First-principles data

ωB97M-V//ωB97X-D3(BJ) gives the ionizing electron collision that splits a free InO molecule to give O + In⁺ + 2e (remark: not checked against measurements) a 0 K thermochemical limit for the reaction of 9.12 eV.
r2SCAN-D4//ωB97X-D3(BJ) gives the gas-phase dissociative ionization e⁻ + Ti(OiPr)2 → Ti(OiPr) + OiPr⁺ (rearranged) + 2 e⁻ (remark: not checked against measurements; a ground state's spin is unsure) a 0 K thermochemical limit for the reaction of 10.58 eV.
PBE0-D3(BJ)//ωB97X-D3(BJ) gives the gas-phase dissociative electron attachment e⁻ + Sc(OMe)3 → Sc(OMe)2 + OCH3⁻ (remark: not checked against measurements) a 0 K thermochemical limit for the reaction of 3.28 eV.
r2SCAN-D4//ωB97X-D3(BJ) predicts that the electron-induced loss of a singly charged fluorine cation from gas-phase HfF2Cl leaving neutral HfFCl and 2 free electrons (remark: not checked against measurements) has a 0 K thermochemical limit for the reaction of 24.55 eV.
CCSD(T)//ωB97X-D3(BJ) gives the gas-phase dissociative ionization e⁻ + toluene → C7H7⁺ (SMILES Cc1[c]cccc1) + H + 2 e⁻ a 0 K thermochemical limit for the reaction of 12.77 eV.
B2GP-PLYP-D3(BJ)//ωB97X-D3(BJ) gives the gas-phase dissociative ionization e⁻ + IrCp(SMe2) → IrCp + Me2S⁺ + 2 e⁻ (remark: not checked against measurements; a ground state's spin is unsure) a 0 K thermochemical limit for the reaction of 10.98 eV.
PBE0-D3(BJ)//ωB97X-D3(BJ) predicts that the polar dissociation of an isolated In(NH2)2 molecule to In(NH2)⁺ and NH2⁻ by electron impact (remark: not checked against measurements) has a 0 K thermochemical limit for the reaction of 8.48 eV.
ωB97M-V//ωB97X-D3(BJ) gives the gas-phase dissociative ionization e⁻ + GeMe2(SiH3) → GeMe(SiH3)⁺ + CH3 + 2 e⁻ (remark: not checked against measurements) a 0 K thermochemical limit for the reaction of 9.87 eV.